Computed values

Q: What does PET-MAD (a learned potential, unrelaxed) give for the Ge-site Se impurity in the amorphous overlayer of Ti₀.₅₀(Si,Ge)0.50/Si₀.₅Ge₀.₅ contact sample #2 (site #2, neighbors Ti ×5, Ge ×2, Si ×1)?
A: The E_seg (bulk → site) is -1.94 eV.

Q: What does r²SCAN (VASP, relaxed) give for the selenium interstitial at site 3 (2 Hf and 5 Si neighbours) in an amorphous Hf₀.₅₀Si₀.₅₀ contact layer on silicon (sample 4)?
A: The E_seg (bulk → site) is -0.377 eV, the ΔΦ_Bn is -0.0432 eV and the volume change on adding the dopant is 13.5 Å^3.

Q: What does LDA (CP2K, on a learned potential's structure) give for a Σ3(112) Mo grain boundary co-doped with C and S at interstitial positions 1 and 2, respectively (2-fold cell)?
A: The specific resistance is 1.246 fΩ m².

Task: estimate the HSE06 (our DFT code, unrelaxed) result for the In-on-Si defect in atomic layer 4 (site 1, next to 4 Si atoms) of the Si/amorphous Ti₀.₅₀Si₀.₅₀ junction, sample 11.
Answer: E_seg (bulk → site) -0.94 eV and ΔΦ_Bn 0.653 eV

Task: estimate the r²SCAN (VASP, relaxed, force limit: 0.01, spin orbit: False) result for the In-doped a-Ti₀.₅₀(Si,Ge)0.50/Si₀.₅Ge₀.₅ contact (wide sample 1, dopant on Si site 1 in plane 3, coordination: 2 Ge + 2 Si).
Answer: E_seg (bulk → site) -0.179 eV, ΔΦ_Bn 0.210 eV and volume change on adding the dopant 7.18 Å^3

Task: estimate the PET-MAD (a learned potential) result for S hopping along O-Si⁴⁺-S(for O) in amorphous SiO2, model A (around 144: Si-O-Si 174° and 131°).
Answer: total-energy change for the migration step -2.35 eV and migration energy barrier 0.0256 eV

Q: What does PET-MAD (a learned potential) give for a Σ11(113) GB in Ir with interstitial P at site 1?
A: The E_seg per defect is -0.741 eV, the specific grain-boundary energy is -0.509 J m⁻² and the excess volume is 0.948 angstrom.

Task: estimate the r2SCAN result for the second atomic configuration of a Σ = 13 (320) boundary in molybdenum.
Answer: specific grain-boundary energy 2.18 J m⁻², excess volume 0.244 angstrom and specific resistance 0.6061 fΩ m²

Q: What does PET-MAD (a learned potential) give for the Ru (10-11) GB + 2 C (interstitial, sites 1 and 2)?
A: The E_seg per defect is -0.213 eV, the specific grain-boundary energy is -0.118 J m⁻² and the excess volume is 0.978 angstrom.

Task: estimate the CCSD(T) at the basis limit result for the reaction in which SiH₂ inserts into the bond between H₃C and SiH₃.
Answer: barrier to insertion 48.15 kJ/mol, reaction energy ΔE -220.13 kJ/mol and singlet-triplet energy difference of the attacking reactant 92.14 kJ/mol

Task: estimate the PET-MAD (a learned potential) result for a (10-11) grain boundary in Ru with P in hole 3.
Answer: E_seg per defect 0.0827 eV and excess volume 1.02 angstrom

Task: estimate the LDA (SIESTA, on a learned potential's structure, single-ζ) result for the Ru (11-21) grain boundary.
Answer: specific resistance 0.4013 fΩ m²

Q: What does r²SCAN (VASP, on a learned potential's structure, coarse mesh) give for the S-doped Rh Σ3(111) grain boundary (interstitial site 1)?
A: The E_seg per defect is -0.125 eV.

Task: estimate the r2SCAN result for a Σ17(223) grain boundary in Ir with H in hole 2 and C in hole 3 and N for its roomy atom and P for its tight atom.
Answer: E_seg per defect -1.10 eV, specific grain-boundary energy -0.924 J m⁻², excess volume 1.22 angstrom and specific resistance 1.061 fΩ m²

Task: estimate the PET-MAD (a learned potential) result for O migration via O-Si⁴⁺-O in amorphous SiO₂ (model C, site 60, Si-O-Si bond angles 131° and 129°).
Answer: E_f (relative to the atom in c-Si) 4.33 eV and migration energy barrier 2.26 eV

Q: What does PET-MAD (a learned potential) give for oxygen adsorbed on Os(0001) strained by +6.5%?
A: The O adsorption energy at 1/4 ML coverage is -4.05 eV, the differential O adsorption energy from 1/4 to 1/2 ML is -3.45 eV, the E_ads(O) from 1/2 to 1 ML is -2.80 eV and the perpendicular O–substrate stretch at θ = 1/4 ML is 458 cm^-1.

Task: estimate the a tunnelling model on r²SCAN (VASP, relaxed) result for S-doped a-Ti₀.₅₀Si₀.₅₀/Si contact sample 26 (dopant on Si site 3, layer 1, coordination: 4 Ti + 3 Si).
Answer: base-10 logarithm of the contact resistivity in Ω·cm² -9.29

Task: estimate the a tunnelling model on r²SCAN (VASP, relaxed) result for substitutional P on Si site 4 (5 Ti and 3 Si neighbors) in the film of the amorphous Ti₀.₅₀Si₀.₅₀/Si contact (sample 14).
Answer: base-10 logarithm of the contact resistivity in Ω·cm² -9.25

Task: estimate the PET-MAD (a learned potential) result for a Σ11(332) grain boundary in Cu with C in hole 1, in a 2-fold cell.
Answer: E_seg per defect -0.909 eV and excess volume 0.283 angstrom

Task: estimate the PET-MAD (a learned potential, unrelaxed) result for the Ge-site S impurity in the a-Ti₀.₆₂(Si,Ge)0.38 contact layer on Si₀.₅Ge₀.₅ (sample 3, site 7, coordination shell: 8 Ti, 1 Si).
Answer: E_seg (bulk → site) -2.29 eV

Task: estimate the PET-MAD (a learned potential) result for oxygen on a monolayer of Al on Os on Ir(111).
Answer: O adsorption energy at 1/4 ML coverage -5.42 eV, differential O adsorption energy from 1/4 to 1/2 ML -5.43 eV, E_ads(O) from 1/2 to 1 ML -6.07 eV and perpendicular O–substrate stretch at θ = 1/4 ML 486 cm^-1

Task: estimate the PET-MAD (a learned potential, unrelaxed) result for As for Si in plane 3 (site 1, with 4 Si as neighbours) at a contact of amorphous Pt0.50Si0.50 on Si, sample 3.
Answer: E_seg (bulk → site) -0.269 eV

Q: What does a tunnelling model on r²SCAN (VASP, relaxed) give for the Al-on-Si defect in atomic layer 3 (site 1, next to 4 Si atoms) of the Si/amorphous Ti₀.₃₃Si₀.₆₇ junction, sample 2?
A: The base-10 logarithm of the contact resistivity in Ω·cm² is -9.34.

Q: What does HSE06 (our DFT code, free layers: 2, k points: 12, layers: 4, vacuum ang: 17) give for oxygen adsorbed on Al(111) strained by -4.9%?
A: The O adsorption energy at 1/4 ML coverage is -4.30 eV, the differential O adsorption energy from 1/4 to 1/2 ML is -4.27 eV, the E_ads(O) from 1/2 to 1 ML is -4.53 eV and the work function change at 1/4 ML is 0.02 eV.

Task: estimate the LDA (CP2K, unrelaxed, minimal basis) result for the Cu Σ5(310) grain boundary co-doped with one S atom in void 1 and one O atom in place of Cu at the roomy site.
Answer: specific resistance 1.151 fΩ m²

Task: estimate the PET-MAD (a learned potential) result for a Σ5(310) grain boundary in Mo with S in hole 1 and S in hole 3.
Answer: E_seg per defect -2.13 eV and excess volume 1.78 angstrom

Q: What does HSE06 (CP2K, on a learned potential's structure) give for the Si⁰–Si²⁺–O diffusion pathway for boron in the +1 charge state at the interface between (001) silicon and SiO₂ (model A, entry 47: Si–Si = 2.36 Å, Si–O–Si = 147°)?
A: The formation energy relative to the equally charged host, with the atom's chemical potential taken in crystalline Si is 1.91 eV and the migration energy barrier is 1.29 eV.

Task: estimate the LDA (CP2K, on a learned potential's structure) result for a Σ3(111) grain boundary in Mo with C in hole 3, in a 2-fold cell.
Answer: specific resistance 0.9324 fΩ m²

Q: What does r²SCAN (our DFT code, free layers: 2, k points: 12, layers: 4) give for the O/Re(1 ML)/Ir/Re(0001) system?
A: The O adsorption energy at 1/4 ML coverage is -3.79 eV, the differential O adsorption energy from 1/4 to 1/2 ML is -3.60 eV, the work function change at 1/4 ML is -0.15 eV and the perpendicular O–substrate stretch at θ = 1/4 ML is 529 cm^-1.

Task: estimate the PET-MAD (a learned potential) result for the elementary diffusion step of gallium along O–Si(IV)–O at the SiO₂/Si(110) interface with -1.2% applied strain (model A, around site 15, Si–O–Si bridge angles 134° and 164°).
Answer: E_f (relative to the atom in c-Si) 3.44 eV and total-energy change for the migration step 0.680 eV

Q: What does r2SCAN give for the S-doped Cu Σ19(116) grain boundary (interstitial site 1 + large-volume substitutional site) with a vacancy at the small-volume site?
A: The E_seg per defect is -0.767 eV, the excess volume is 1.04 angstrom and the specific resistance is 0.5908 fΩ m².

Task: estimate the PET-MAD (a learned potential) result for O adsorbed on monolayer Li on Ag/Mg(0001) under -1.5% strain.
Answer: O adsorption energy at 1/4 ML coverage -5.40 eV, differential O adsorption energy from 1/4 to 1/2 ML -3.66 eV, E_ads(O) from 1/2 to 1 ML -3.39 eV and perpendicular O–substrate stretch at θ = 1/4 ML 258 cm^-1